Calculated properties

With r2SCAN, we obtain for AcCo2As2 (space group I4/mmm) a mean atomic volume of 18.6 Å^3/atom.
With r2SCAN, we obtain for DyIrSi3 (space group I4mm) a mean atomic volume of 17.0 Å^3/atom.
With r2SCAN, we obtain for LaPt3P (space group P4/nmm) a mean atomic volume of 18.5 Å^3/atom.
Calculations on the (11-21) face of LaPdTl (space group P-62m) with RPBE yield a RPBE ΔE_ads(*H) of -0.36 eV.
With r2SCAN, we obtain for EuScSb (space group I4/mmm) a density of 6.17 g/cm^3, an energy above the lowest-energy combination of other phases of -22 meV/atom, an E_coh of 3.95 eV/atom and a DOS(E_F) of 0.63 per eV per atom.
With HSE06, we obtain for Ca3Sb2 (tricalcium diantimonide) (space group Pnma) a calculated electronic band gap of 1.22 eV.
Calculations on Bi2ZnTiO6 (space group I4mm) with r2SCAN+rVV10 yield a net magnetization of 0.00 μB/atom.
Calculations on Cu2Hg3Cl8 (space group R-3m) with HSE06 yield a calculated minimum direct band gap of 1.89 eV.
With RPBE, we obtain for the (131) surface of LaCoSi2 (space group Cmcm) a RPBE ΔE_ads(*H) of -0.23 eV, a RPBE ΔE_ads(*N) of -0.78 eV and a RPBE adsorption energy of H relative to that of N of 0.55 eV.
With VASP (PBEsol with hybrid band edges), we obtain for SnO2:In (N_In = 10^18 cm⁻³, T_growth = 1000 °C, anion share = 1) an acceptor ionization energy of 0.237 eV.
Calculations on the (112) surface of Th2Ru2Al (space group Immm) with r2SCAN yield a γ_surf of 1.15 J m-2.
With our DFT code (r2SCAN), we obtain for ⅓ H + ⅓ OLi + ⅓ SH on the Si face of 3C-SiC(111) at −3% strain an ionisation potential of 4.18 eV.
Calculations on B2 osmium monosilicide with r2SCAN yield a net magnetization of 0.00 μB/atom.
With our DFT code (r2SCAN), we obtain for WS2:Nb (N_Nb = 10^20.7 cm⁻³, T_growth = 600 °C, anion share = 0) a log10 of the free hole concentration p in cm⁻³ of 20.70, an acceptor ionization energy of 0.110 eV and a supersaturation Δμ of 0.476 eV.
Calculations on an interstitial hydrogen atom (H_i) in KSr2Br5 (space group I4/mcm) with the study of a defect (r2SCAN, against HSE06's band edges) yield a defect formation energy at mid-gap under the most favorable growth conditions of 2.32 eV.
With r2SCAN+rVV10, we obtain for Ba2CuO2I (space group R-3m) a density of 5.03 g/cm^3, an energy above the lowest-energy combination of other phases of 8 meV/atom and an E_coh of 4.78 eV/atom.
With r2SCAN, we obtain for MgAu2Ga (space group P63/mmc) a density of 11.20 g/cm^3, an energy above the lowest-energy combination of other phases of -23 meV/atom, an E_coh of 3.29 eV/atom and a DOS(E_F) of 0.21 per eV per atom.
Calculations on ZnGa7Te8 (space group R3m) (compare: mixture) with BEEF-vdW yield a formation energy calculated with the BEEF-vdW functional of -0.350 eV/atom, a BEEF-vdW ensemble spread in E_form of 0.041 eV/atom, an ensemble error estimate for the energy with respect to the mixture of competing phases of 23 meV/atom and a proportion of ensemble members predicting it to be more stable than the competing-phase mixture of 3 %.
With r2SCAN+rVV10, we obtain for LiSbClF5 (space group P1) an electron density-of-states effective mass of 0.99 m0, a minimum directional electron effective mass of 0.85 m0, a m*_e along the heaviest axis of 1.24 m0, a splitting between the lowest and next conduction bands at the conduction band minimum of 4.52 eV, a m*_DOS,h of 9.33 m0 and a m_h* along the lightest direction of 4.31 m0.
Calculations on TlCl2 (space group I41/a) with r2SCAN+rVV10 yield a density of 4.99 g/cm^3, an energy above the lowest-energy combination of other phases of 10 meV/atom and an E_coh of 2.70 eV/atom. Measurements on it find a density of 4.64 g/cm³ (scheelite type).
With our DFT code (PBE) with saddles, we obtain for a layer of TiN (thickness 4 nm) with Hf and S atoms along the Σ = 5 (210) CSL boundaries a log10 lifetime (h) of 16.6, a solution energy of copper of 1.49 eV, a migration barrier of copper of 1.52 eV and a grain boundary energy of 0.190 J m-2.
With PBE, we obtain for CsTi3S6 (space group P-31m) a net magnetization of 0.00 μB/atom.
Calculations on NdCoC2 (space group Amm2) with r2SCAN yield a mean atomic volume of 13.0 Å^3/atom.
With r2SCAN, we obtain for Zn2SiO4 (zinc orthosilicate) (space group Fddd) a net magnetization of 0.00 μB/atom.